DFT results

transition-state theory on r²SCAN+rVV10 (no better than guessing on published processes) predicts that the initial uptake of MoCl5 after the inhibitor acetylacetone (enol) (100 Pa; a full layer wherever it stays) on bare Mo(110) vs. AlN(0001), surface Al atoms ¾ NH₂-capped and ¼ NH₃-capped (p_precursor = 10 Pa) (remark: this method missed its lab check on sticking probabilities; first steps on ideal surfaces, not a film's selectivity; this approach missed its lab check on selectivity; uptake on AlN may be too low; uptake on Mo(110) is rough) has a log10[uptake rate on Mo(110) / uptake rate on AlN] at 250 °C of 3.2.